formula & functional & remark & result \\
\hline
Ga$_{2}$O$_{3}$ (100) (C2/m) covered by LiC (112) (Immm) & r2SCAN+rVV10 & - & interface separation energy 0.629 J m⁻²; minimum distance across the interface d$_{min}$ 2.00 angstrom; interface dipole (ID) -0.492 eV \\
SrZn$_{2}$As$_{2}$ (0001) (P-3m1) covered by CuMnAs (100) (P4/nmm) & r2SCAN+rVV10 & this method failed a lab check: work of separation & interface separation energy 1.27 J m⁻² \\
Zr (0001)/YF$_{3}$ (001) (β-YF3 structure) stack & r2SCAN+rVV10 & this method failed a lab check: a work of adhesion's change between two substrates & work of interfacial separation per unit area 1.26 J m⁻²; work of adhesion (capped at twice the metal surface energy) 1.26 J m⁻²; wetting angle 111 deg \\
Pmmn Ag3Sn(100) on Cc Cu2SiSe3(010) & r2SCAN+rVV10 & this method failed a lab check: work of separation & interface separation energy 0.937 J m⁻² \\
RuSi (110) (P2$_{1}$3) covered by BeO (11-20) (P6$_{3}$mc) & r2SCAN+rVV10 & - & interface separation energy 0.658 J m⁻²; minimum distance across the interface d$_{min}$ 1.78 angstrom; interface dipole (ID) -1.81 eV \\
Fd-3m HfW2(100) on P63mc GaN(11-20) & r2SCAN+rVV10 & this method failed a lab check: work of separation & interface separation energy 3.68 J m⁻² \\
I41/amd Mo2N(001) on Fddd TiSi2(010) & r2SCAN+rVV10 & - & interface separation energy 3.04 J m⁻²; minimum distance across the interface d$_{min}$ 2.07 angstrom; work function difference (Mo$_{2}$N minus TiSi$_{2}$) -0.559 eV \\
CdSe (10-10) (P6$_{3}$mc) covered by BaZrO$_{3}$ (100) (Pm-3m) & r2SCAN+rVV10 & - & interface separation energy 0.672 J m⁻²; minimum distance across the interface d$_{min}$ 2.18 angstrom; interface dipole (ID) -2.57 eV \\
CaZnF$_{4}$ (101) (I4$_{1}$/a) covered by InSb (110) (F-43m) & r2SCAN+rVV10 & - & interface separation energy 0.567 J m⁻²; minimum distance across the interface d$_{min}$ 2.06 angstrom; interface dipole (ID) -0.0679 eV \\
Sr$_{2}$SnS$_{4}$ (010) (Ama2) covered by Lu$_{2}$Sn$_{2}$O$_{7}$ (110) (Fd-3m), coincidence cell 2 & r2SCAN+rVV10 & - & interface separation energy 0.955 J m⁻²; minimum distance across the interface d$_{min}$ 2.38 angstrom; interface dipole (ID) 0.712 eV \\
F-43m GaN(110) on Pnma SrHfO3(001) & r2SCAN+rVV10 & - & interface separation energy 2.47 J m⁻²; minimum distance across the interface d$_{min}$ 1.85 angstrom; interface dipole (ID) 0.974 eV \\
GaAs (100) (F-43m) covered by Gd$_{3}$BiO$_{3}$ (100) (C2/m), coincidence cell 2 & r2SCAN+rVV10 & - & interface separation energy 1.07 J m⁻²; minimum distance across the interface d$_{min}$ 1.90 angstrom; interface dipole (ID) -1.14 eV \\